Simulation summary

When ScAgO2 in P3m1 is calculated with PBEsol, the electron effective mass is 0.42 m0.
When monoclinic C$_5$FeSe$_5$ in C2/c (biaxially strained by -1% in the (100) plane) is calculated with rVV10, the electron effective mass is 2.49 m0.
When rhombohedral ordered Hg$_{0.25}$Mg$_{0.75}$S in R3m is calculated with GAM, the electron effective mass is 0.26 m0.
We ran HSE06+D3(BJ) on orthorhombic SnO in Pmn2$_1$ ([001]–[010] shear strain: +5.4%) (remark: doubtful: the differences between the cells may be largely numerical noise or rounding) and found that its electron effective mass is 0.34 m0.
We ran r2SCAN+D4 on C4H3BrN2 in P21/c (at 1 GPa) and found that its electron effective mass is 5.06 m0.
We ran PBEsol on monoclinic Ba$_2$Cs$_2$STe$_2$ in C2/m (lattice parameters set to Cs$_2$Pb$_2$STe$_2$ values) and found that its electron effective mass is 0.31 m0.
We ran HISS on C6H8N2O2 in P21/c and found that its electron effective mass is 2.57 m0.
When rhombohedral Li$_2$GeF$_6$ in R3 is calculated with PBEsol+D3, the electron effective mass is 0.91 m0.
When tetragonal SnCs$_2$Br$_4$I$_2$ in I4/mmm is calculated with HSE06, the electron effective mass is 0.40 m0.
We ran vdW-DF-C09 on rhombohedral Ge$_7$S$_2$SeTe$_4$ in R3m (remark: doubtful: the gap is so narrow that the bands may be inverted) and found that its electron effective mass is 0.23 m0.
When TlH2N in P21/m (+1% biaxial strain in the (001) plane) is calculated with r2SCAN-L (remark: doubtful: a label or description may not fit the structure that was computed), the electron effective mass is 0.36 m0.
When rhombohedral Ca$_3$SiN$_3$ in R$\bar{3}$ (lattice parameters set to Sr$_3$SiN$_3$ values) is calculated with PBEsol+D3(BJ), the electron effective mass is 0.68 m0.